Computed values

compound & symmetry & case & theory & remark & result \\
\hline
BiSbSe$_{3}$ & - & 2D form, +4.8% biaxial strain in its plane & LDA & - & strain energy per atom 35.29 meV per atom; mean in-plane stress (σ$_{xx}$ + σ$_{yy}$)/2 (negative in compression) 3.739 N/m \\
alpha-yttrium trialuminide & - & -1.2% biaxial strain in the (0001) plane & PET-OMAD-S (machine-learned potential) & without LO-TO splitting & maximum zone-center phonon frequency (no LO-TO splitting) 310 cm⁻¹ \\
ZnPd$_{3}$O$_{4}$ & Pm$\bar{3}$n & - & PBE+rVV10L & - & average DOS within approximately ±0.4 eV of the Fermi level 0.222 states/eV per atom \\
TiTaC2 & C2/m & +1.5% uniaxial strain along [001] & r2SCAN & - & average DOS within approximately ±0.2 eV of the Fermi level 0.274 states/eV per atom; strain energy per atom 3.778 meV per atom; uniaxial tensile stress (negative in compression) 7.674 GPa \\